Calculated properties

Ni12AlBi3 intermetallic (space group P4/mmm) was studied in DFT (PBEsol), where its mean density of states in a window of roughly ±0.4 eV centred on E_F equals 0.745 states/eV per atom, its Hill-averaged shear modulus G_H equals 66.03 GPa, its Young's modulus (Voigt–Reuss–Hill average) equals 175.6 GPa, its C11 equals 252.2 GPa, its C12 equals 126.1 GPa and its C13 equals 139.9 GPa.
Sn2ZnO2Cl2 (space group C2/m) was studied in r2SCAN meta-GGA, where its directional harmonic mean hole mass ⟨1/m_h*⟩⁻¹ equals 0.849 mₑ.
Within MACE-MPA-0 (machine-learned potential), YTeS (space group Cm) is found to have a Hill-averaged shear modulus G_H of 20.19 GPa, a Young's modulus (Voigt–Reuss–Hill average) of 53.11 GPa, a ν_VRH of 0.315, a longitudinal acoustic velocity (polycrystalline average) of 3.996 km s⁻¹, a transverse acoustic velocity v_T in polycrystalline form of 2.076 km s⁻¹ and an elastic-constant Debye temperature T_D of 224.2 K.
Within DFT-LDA, HgSbAs (space group P3m1) is found to have an elastic-constant Debye temperature T_D of 196.5 K.